| crystal | symmetry | method | remark | ΔE_mix vs. P21/m HgSbO2I and P21/m HgPO2I [meV per atom] |
|---|---|---|---|---|
| Hg2SbPO4I2 | Pm, monoclinic | r²SCAN+rVV10 | doubtful: the cell and its end members may not have kept one structure | 20.30 |